Computed values

* La2Au4Ga3Sb (space group #115): GGA-PBEsol average DOS within approximately ±0.4 eV of the Fermi level 0.495 states/eV per atom
* Ag3Cu (space group #129), gold-on-silver substitution (site 3 of 3), site fraction 1/24: HSE average DOS within approximately ±0.4 eV of the Fermi level 0.256 states/eV per atom
* Pd2Ag2Al (space group #139): SCAN+rVV10 average DOS within approximately ±0.4 eV of the Fermi level 0.265 states/eV per atom
* PtPdAgGa (space group #99), lead-on-gallium substitution, site fraction 1/8: r2SCAN+SOC average DOS within approximately ±0.4 eV of the Fermi level 0.275 states/eV per atom
* Cu3Au5 (space group Amm2): GGA-PBEsol average DOS within approximately ±0.4 eV of the Fermi level 0.297 states/eV per atom, mixing energy relative to Cu and Au in the P63/mmc structure -27.44 meV per atom
* IrCu8 (space group #139), neutral carbon interstitial, 27-atom supercell: vdW-DF2 average DOS within approximately ±0.4 eV of the Fermi level 0.294 states/eV per atom
* Pt5SSe4Te5 (space group #156), phosphorus-on-selenium substitution (site 4 of 4), site fraction 1/12: rVV10 average DOS within approximately ±0.4 eV of the Fermi level 0.398 states/eV per atom
* CaYPd5Ge2 (space group #123): HSE average DOS within approximately ±0.4 eV of the Fermi level 0.388 states/eV per atom
* NiOsAl4B4 (space group #83): GGA-PBEsol average DOS within approximately ±0.4 eV of the Fermi level 0.230 states/eV per atom, enthalpy of mixing ΔH_mix from the P4/mbm end members NiAl2B2 and OsAl2B2 -2.594 meV per atom
* SrLaPd2As2 (space group Imm2): optB86b-vdW average DOS within approximately ±0.4 eV of the Fermi level 0.386 states/eV per atom
* ordered Sr0.5Ca0.5Ga2 (space group #216), neutral strontium-on-calcium antisite defect, 48-atom supercell: PBEsol+D3(BJ) (remark: doubtful) average DOS within approximately ±0.4 eV of the Fermi level 0.544 states/eV per atom
* LaRh3 (space group #12): HSE average DOS within approximately ±0.4 eV of the Fermi level 0.653 states/eV per atom
* Ag7AuAlGeSb (space group #8): GGA-PBEsol average DOS within approximately ±0.4 eV of the Fermi level 0.314 states/eV per atom, modulus of rigidity (Hill average) 23.30 GPa, Young's modulus (Voigt–Reuss–Hill average) 65.24 GPa, ω_max(Γ) of the simulation cell 212.6 1/cm, enthalpy of mixing ΔH_mix from the Cm end members Ag7AuAl2Sb and Ag7AuGe2Sb 1.707 meV per atom, ν_H 0.400
* Sc3TiN4 (space group #65), neutral vacancy on the titanium sublattice, 32-atom supercell: r²SCAN average DOS within approximately ±0.4 eV of the Fermi level 0.018 states/eV per atom
* Ba2Ag3In4Ga (space group #21): GGA-PBEsol average DOS within approximately ±0.4 eV of the Fermi level 0.548 states/eV per atom
* Ir7Si (space group #225), neutral vacancy on the iridium sublattice (next to 10 Ir and 2 Si), 32-atom supercell: GGA-PBEsol (remark: doubtful: the k-mesh, or the interpolation on it, may be too coarse) average DOS within approximately ±0.4 eV of the Fermi level 0.819 states/eV per atom
* HfPo (space group #194): r2SCAN+D3(BJ) average DOS within approximately ±0.4 eV of the Fermi level 0.407 states/eV per atom
* Zr2V3Cr (space group #166), hafnium-on-zirconium substitution, site fraction 1/8: r2SCAN+SOC average DOS within approximately ±0.4 eV of the Fermi level 1.312 states/eV per atom
* ordered Sn0.1875Ge0.0625Si0.75 (space group #8), neutral vacancy on the tin sublattice (next to 3 Si and 1 Sn), 32-atom supercell: LAK average DOS within approximately ±0.4 eV of the Fermi level 0.103 states/eV per atom
* YAu2Si2 (space group #139): HSE12 average DOS within approximately ±0.4 eV of the Fermi level 0.192 states/eV per atom
* CaCu6As2 (space group #123), neutral arsenic interstitial, 36-atom supercell: HSEsol average DOS within approximately ±0.4 eV of the Fermi level 0.238 states/eV per atom
* Ir2RhGa4 (space group #139): vdW-DF2 average DOS within approximately ±0.4 eV of the Fermi level 0.441 states/eV per atom
* Cu4ZnAl (space group #12): r2SCAN+rVV10 (remark: doubtful) average DOS within approximately ±0.4 eV of the Fermi level 0.254 states/eV per atom
* Y2FeC2 (space group C2/m), neutral C vacancy (next to 1 Fe), 30-atom cell: GGA-PBEsol average DOS within approximately ±0.4 eV of the Fermi level 0.658 states/eV per atom, spin polarization near the Fermi level 4.23 %, total spin moment m_s of the cell 2.552 μB, maximum atom-resolved spin moment 0.648 μB
* La2NbIr4Ge3 (space group #115), neutral vacancy on the germanium sublattice (4-fold site), 30-atom supercell: BLYP average DOS within approximately ±0.4 eV of the Fermi level 0.647 states/eV per atom
* Hf2Zr5NbN8 (space group #10), bismuth-on-hafnium substitution, site fraction 1/4: MS-B86bl average DOS within approximately ±0.4 eV of the Fermi level 0.299 states/eV per atom
* CuMn5S8 (space group #119), cadmium-on-manganese substitution (4-fold site), site fraction 1/10: HSE average DOS within approximately ±0.4 eV of the Fermi level 0.276 states/eV per atom, spin polarization near the Fermi level 98.99 %, total spin moment m_s of the cell 25 μB, maximum atom-resolved spin moment 3.988 μB
* Zr2Cu2GeSiP2 (space group #115), neutral zirconium interstitial, 32-atom supercell: GGA-PBEsol average DOS within approximately ±0.4 eV of the Fermi level 0.288 states/eV per atom
* CrMn3S6 (space group #148), titanium-on-manganese substitution (site 2 of 2), site fraction 1/9: GGA-PBEsol average DOS within approximately ±0.4 eV of the Fermi level 0.598 states/eV per atom, spin polarization near the Fermi level -11.82 %, total spin moment m_s of the cell 12.67 μB, maximum atom-resolved spin moment 2.329 μB
* Mg3PtPd2Zn3 (space group #189), neutral oxygen interstitial, 27-atom supercell: r²SCAN average DOS within approximately ±0.4 eV of the Fermi level 0.289 states/eV per atom
* HfCrAs (space group P-62m): MGGAC average DOS within approximately ±0.4 eV of the Fermi level 0.779 states/eV per atom
* LaRh2PtB (space group #10), yttrium-on-lanthanum substitution, site fraction 1/6: r2SCAN+SOC average DOS within approximately ±0.4 eV of the Fermi level 0.216 states/eV per atom